cubic perovskite RbPdF3 / PBEsol, of the electrons alone / refraction index 4.823 / optical anisotropy Δn 0.000
Sr3NiH2O3 (P4/mmm) / r2SCAN meta-GGA / density 5.20 g/cc / E_hull (compound itself excluded from the hull) 20 meV atom⁻¹ / cohesive energy per atom 4.57 eV per atom
Rb2AgTaS4 (Fddd) / HSE06 with spin-orbit coupling / calculated energy band gap 3.52 eV
NaLu5C2O4 (C2/m) / r2SCAN meta-GGA / V/N 13.5 Å^3/atom
Ta2ReAl (Fm-3m) / r2SCAN meta-GGA / calculated energy band gap 0.00 eV
KLaHf2S6 (P-31m) / r2SCAN meta-GGA / V/N 30.3 Å^3/atom
BaCdSi (P63/mmc) / r2SCAN meta-GGA / total magnetic moment per atom 0.00 μ_B/atom
indium(III) selenide (In2Se3) (Cc), gap: G0W0, wavelength: 589, thickness: 500 / r²SCAN with independent particles and G0W0's gap, where absorption reaches 1 per μm / optical absorption edge taken at α = 1 μm⁻¹ 1.92 eV
Na2MnNiH6 (P4/mbm) / r2SCAN meta-GGA / density 3.05 g/cc / E_hull (compound itself excluded from the hull) 45 meV atom⁻¹ / cohesive energy per atom 2.58 eV per atom
MnIrF6 (P-1) / r²SCAN+U / maximum local moment m_max 4.14 μ_B / magnetisation μ_0M 0.00 T / min(E_non-FM) − E_FM -4 meV per magnetic atom
ordered Rb0.5K0.5BeVO4 (P-3m1) / r²SCAN+rVV10 / V/N 14.2 Å^3/atom
Cs4MnS4 (P-1) / r2SCAN meta-GGA / density 3.66 g/cc / E_hull (compound itself excluded from the hull) 59 meV atom⁻¹ / cohesive energy per atom 3.17 eV per atom
MgMn2As2 (P42/nmc) / r²SCAN+rVV10 / V/N 21.4 Å^3/atom
Y(BF4)F2 (I-4) / r2SCAN meta-GGA / V/N 13.5 Å^3/atom
MgTa2S4 (C2/m) / r2SCAN meta-GGA / bulk modulus 94 GPa
lithium trifluoroberyllate (LiBeF3) (R-3c) / PBE0 / formation enthalpy -3.20 eV per atom [measured: LiBeF3 (phase not stated): formation enthalpy -394.8 kcal/mol, or -3.424 eV/atom (298 K)]
CrOI (Pmmn) / DFT (PBE) / V/N 22.4 Å^3/atom
Cs2FeVO5 (Imma) / r2SCAN meta-GGA / formation enthalpy -2.22 eV per atom
Ca2Be7N6 (R3) / r2SCAN meta-GGA / density 2.88 g/cc / E_hull (compound itself excluded from the hull) 104 meV atom⁻¹ / cohesive energy per atom 5.12 eV per atom
K2BaHgSb2 (Pmc21) / r²SCAN+rVV10 / total magnetic moment per atom 0.00 μ_B/atom
K6Cu2Sn5Sb7 (P3m1), spin polarisation off / r2SCAN meta-GGA / calculated energy band gap 0.00 eV
RbCo2F6 (F-43m) / r²SCAN+U / formation enthalpy -2.42 eV per atom
InNbF6 (R-3) / r2SCAN meta-GGA / density 4.13 g/cc / E_hull (compound itself excluded from the hull) -51 meV atom⁻¹ / cohesive energy per atom 4.79 eV per atom
FrCs4AgBi2 (R-3m) / r²SCAN+rVV10 / density 5.64 g/cc / E_hull (compound itself excluded from the hull) -2 meV atom⁻¹
Ba3OsON4 (P63mc) / r2SCAN meta-GGA / total magnetic moment per atom 0.00 μ_B/atom
MgMnPF (P4/nmm) / r2SCAN meta-GGA / maximum local moment m_max 3.60 μ_B / magnetisation μ_0M 0.00 T / absolute spin polarisation at the Fermi level 0.0 % / min(E_non-FM) − E_FM -543 meV per magnetic atom
bismuth triiodide (BiI3) (P42212) / DFT (PBE) / total magnetic moment per atom 0.00 μ_B/atom
RaMnO(BO3) (P21/m) / r²SCAN+U+rVV10 / density 6.11 g/cc / E_hull (compound itself excluded from the hull) 50 meV atom⁻¹
Sr2MnTcO6 (Fm-3m) / r2SCAN meta-GGA / maximum local moment m_max 2.34 μ_B / magnetisation μ_0M 0.01 T / absolute spin polarisation at the Fermi level 40 %
Lu2CdO4 (Fd-3m) / r²SCANh / calculated direct band gap 3.51 eV / density 8.57 g/cc / E_hull (compound itself excluded from the hull) 50 meV atom⁻¹
Pt2CuIn (P4/mmm) / r2SCAN meta-GGA / calculated energy band gap 0.00 eV
BaNb6S8 (R-3) / DFT (PBE) / density 5.05 g/cc / E_hull (compound itself excluded from the hull) 98 meV atom⁻¹ / cohesive energy per atom 5.68 eV per atom / density of states at the Fermi energy 0.70 per eV per atom